Calculated properties

β-Si3N4 (space group P6_3/m), substitutional P on the N site (P_N), net charge +1, electron spin 1/2, host N site with 3 bonds to Si averaging 1.73 Å, symmetry close to C_3h
functional: HSE06 hybrid DFT
remark: this charge is never the stable one
total spin-up minus spin-down population of the N atoms: 0.33 electrons
total spin-up minus spin-down population of the P atoms: 0.64 electrons
total spin-up minus spin-down population of the Si atoms: 0.04 electrons

Si2N2O (space group Cmc21), Zn on Si's site, charge 0, spin 1, about C1 symmetry
functional: r2SCAN on HSE06 geometries
total spin-up minus spin-down population of the N atoms: 1.78 electrons
total spin-up minus spin-down population of the O atoms: 0.15 electrons
total spin-up minus spin-down population of the Si atoms: 0.00 electrons
total spin-up minus spin-down population of the Zn atoms: 0.06 electrons

diamond cubic Si, N-O pair (N_Si–O_i), charge state 0, total spin 1/2, approximate point group C1
functional: HSE06 hybrid DFT
total spin-up minus spin-down population of the N atoms: 0.06 electrons
total spin-up minus spin-down population of the O atoms: 0.01 electrons
total spin-up minus spin-down population of the Si atoms: 0.93 electrons

wurtzite ZnO (space group P63mc), interstitial N, charge +1, spin 1, about Cs symmetry
functional: PBEsol on HSE06 geometries
total spin-up minus spin-down population of the N atoms: 1.05 electrons
total spin-up minus spin-down population of the O atoms: 0.75 electrons
total spin-up minus spin-down population of the Zn atoms: 0.20 electrons